First-principles data

- non-crystalline In-Zn oxide of metal composition In:Zn = 1:1, In atom (bonded to 5 O; to 6 O without the defect; 2.66 Å from the defect) at an O vacancy (charge +2; the missing O was bonded to 3 In and 1 Zn; nearest metals Zn at 1.8 Å, In at 2.5 Å, In at 2.7 Å, In at 2.7 Å and Zn at 3.0 Å): LAK on r²SCAN geometries (remark: such values missed their lab check, which had only other elements; a learned potential made the glass; includes a lasting rearrangement of the glass) ¹¹⁵In C_Q -315 MHz